At the DFT (PBEsol) level, a neutral vacancy on the nickel sublattice (14-fold site) in Ni₁₇Th₂ [P6₃/mmc] (38-atom cell) shows an electronic DOS in a window of about ±0.4 eV centered on the Fermi energy of 1.360 states/eV per atom, a spin polarization around the Fermi energy of -32.32 %, a net spin magnetization integrated over the cell of 10.03 Bohr magnetons and a maximum local spin moment of 0.454 Bohr magnetons. At the r2SCAN meta-GGA level, the ordered ZnS₀.₄Te₀.₆ (112̄0) surface [R3m] (4.1 Å film) shows an E_vac − E_CBM of 2.81 eV. According to PET-OMAD-S (machine-learned potential), Pb₄PtRh [Cmme] has a formation energy from the elements of -0.10 eV per atom. At the rev-vdW-DF2 level, neutral interstitial oxygen in ordered Sn₀.₅Ge₀.₂₅Si₀.₂₅O₂ [Cmm2] (48-atom cell, from the pure elements) (remark: doubtful: it includes the strain energy of another functional's geometry) shows a defect formation enthalpy ΔH_f of 2.51 eV.